MgHg4Te5 in Cm by GAM -> calculated energy separation between the highest filled and lowest empty states 0.000 eV
Pb4Sn2Se3Te3 in P1, point defect Sn_Se^{×} (site 1 of 3), 24-atom cell by hybrid DFT (HSE06) -> calculated energy separation between the highest filled and lowest empty states 0.000 eV
Ca3SiO in Imma, point defect Ti_Ca (11-fold site), 1 in 18 by CAM-B3LYP (remark: doubtful: the moment doesn't fit the electron count, so bands are partly filled on this k-mesh) -> calculated energy separation between the highest filled and lowest empty states 0.000 eV, M_tot per cell 1.5 μ_B, maximum local spin moment 1.255 μ_B
InGaAl4P6 in P3m1, point defect Vac_P^{×} (site 4 of 6), 48-atom cell by BEEF-vdW (remark: doubtful: the moment doesn't fit the electron count, so bands are partly filled on this k-mesh) -> calculated energy separation between the highest filled and lowest empty states 0.000 eV
YSc2AlN4 in Cmmm, point defect Si_N (next to 1 Al, 4 Sc and 1 Y), 1 in 16 by r2SCAN+SOC -> calculated energy separation between the highest filled and lowest empty states 0.000 eV
Ta2RuSi2 in C2/m, point defect Cu_Ru, 1 in 6 by DFT-PBEsol -> calculated energy separation between the highest filled and lowest empty states 0.000 eV
CdSnO2 in Pmm2, point defect Cd_Sn^{×} (site 1 of 2), 24-atom cell by HSE06+D3(BJ) (remark: doubtful: a label or description may not fit the structure that was computed) -> calculated energy separation between the highest filled and lowest empty states 0.769 eV
Al6N3P2As in Pm by r2SCAN+rVV10 -> calculated energy separation between the highest filled and lowest empty states 0.080 eV